DFT results

At the vdW-DF-cx level, Hf1 O4 Pt1 (C2/m, monoclinic) (remark: doubtful: it includes the strain energy of another functional's geometry) shows a relative energy vs. the I41md polymorph of 152.4 meV atom⁻¹.